Ba$_{2}$PdS [Imma] by r²SCAN → m$_{e}$* 0.34 m_0
ZrTeHI [R3m] by HLE17 → m$_{e}$* 0.92 m_0
C$_{3}$H$_{9}$ClSn [P2$_{1}$/m], at a pressure of 2 GPa by LDA → m$_{e}$* 1.32 m_0
ordered Mg$_{0.25}$Zn$_{0.75}$S$_{0.25}$Te$_{0.75}$ [Amm2], -2% [100] uniaxial strain by r²SCAN → m$_{e}$* 0.15 m_0